Calculated properties

compound & space group & method & calculated direct band gap [eV] \\
\hline
orthorhombic Be$_2$Rb$_2$Si$_2$O$_7$ & Pnn2 & DFT (r2SCAN) & 5.10 \\